{"compound": "Na2RbSe4Ta(100) slab", "space_group": "I-42m", "system": "d_slab = 7.5 Å", "method": "HSE06", "ionisation energy [eV]": 6.27}
{"compound": "ReTe2", "space_group": "P-1", "system": "two-dimensional crystal, 1-layer", "method": "LDA", "ionisation energy [eV]": 4.84}
{"compound": "CdRb2S4Zn2(010) slab", "space_group": "C2/m", "system": "d_slab = 3.9 Å", "method": "GGA-PBEsol", "ionisation energy [eV]": 4.45}
{"compound": "As2AuCs3K2(11-20) slab", "space_group": "R-3m", "system": "d_slab = 6.0 Å", "method": "GGA-PBEsol", "ionisation energy [eV]": 1.47}
{"compound": "LaO2", "space_group": "Amm2", "system": "(010) surface, 7.4 Å film", "method": "r²SCAN", "ionisation energy [eV]": 4.11}
{"compound": "Hf5SSe8Te", "space_group": "Cm", "system": "two-dimensional crystal, 2-layer slab", "method": "r²SCAN+rVV10", "ionisation energy [eV]": 5.75}
{"compound": "AlGeTe3", "space_group": "P-31m", "system": "sheet, 1 layer", "method": "rVV10", "ionisation energy [eV]": 5.39}
{"compound": "Ca2FeN2", "space_group": "C2/m", "system": "(001) surface, 11.2 Å film", "method": "GGA-PBEsol", "remark": "not the ground state", "ionisation energy [eV]": 1.68}
{"compound": "SrCF", "space_group": "C2/m", "system": "(010) surface, 6.1 Å film", "method": "r²SCAN", "ionisation energy [eV]": 4.51}
{"compound": "FNbO3Rb2(100) slab", "space_group": "I4mm", "system": "d_slab = 6.0 Å", "method": "r²SCAN", "ionisation energy [eV]": 4.18}
{"compound": "Br6CdInTl", "system": "(11-20)-oriented film, ca. 10 Å thick, outermost bromine exchanged for chlorine", "method": "EV93", "ionisation energy [eV]": 6.80}
{"compound": "Rb4SSe", "space_group": "P4/mmm", "system": "(101) surface, 9.0 Å film", "method": "HSE06", "ionisation energy [eV]": 3.46}
{"compound": "F2O6P2Ti", "space_group": "P-3m1", "system": "two-dimensional crystal, 2-layer slab", "method": "rVV10", "ionisation energy [eV]": 7.97}
{"compound": "Ba2AgSbO6", "space_group": "I4/m", "system": "(100) surface, 8.4 Å film", "method": "r²SCAN", "ionisation energy [eV]": 5.78}
{"compound": "La2CrO6", "space_group": "C2/c", "system": "(001) surface, 16.0 Å film", "method": "GGA-PBEsol", "ionisation energy [eV]": 5.09}
{"compound": "As2CaO8V(100) slab", "space_group": "C2/m", "system": "d_slab = 8.0 Å", "method": "HSEsol", "ionisation energy [eV]": 7.96}
{"compound": "At2Pb", "space_group": "R-3m", "system": "two-dimensional crystal, 2-layer slab", "method": "LDA", "ionisation energy [eV]": 6.01}
{"compound": "Mg2PbS3", "space_group": "P-3m1", "system": "(11-20) surface, 3.8 Å film", "method": "r²SCAN+D3(BJ)", "ionisation energy [eV]": 5.91}
{"compound": "stetindite (CeO4Si)", "system": "(110) slab, d_slab = 9.9 Å", "method": "HSE06", "ionisation energy [eV]": 8.48}
{"compound": "Ba2Cu2O3", "system": "(100)-oriented film, roughly 13 angstroms thick, using the ordered phase's crystallographic axes, outermost barium atoms replaced by strontium", "method": "r²SCAN", "ionisation energy [eV]": 3.92}
{"compound": "In2O7V2(110) slab", "space_group": "C2/m", "system": "d_slab = 15.4 Å", "method": "HSE06", "remark": "doubtful: the cells may be in different spin or electronic states, so their differences needn't come from the stated change", "ionisation energy [eV]": 6.05}
{"compound": "ClF3PdRb2(110) slab", "space_group": "Amm2", "system": "d_slab = 3.5 Å", "method": "HSE06", "ionisation energy [eV]": 6.35}
{"compound": "AgSSe2SrY(110) slab", "space_group": "Cmcm", "system": "d_slab = 3.9 Å", "method": "MS1", "ionisation energy [eV]": 4.80}
{"compound": "BiSbSeTe2", "system": "sheet", "method": "LDA", "remark": "doubtful", "ionisation energy [eV]": 5.44}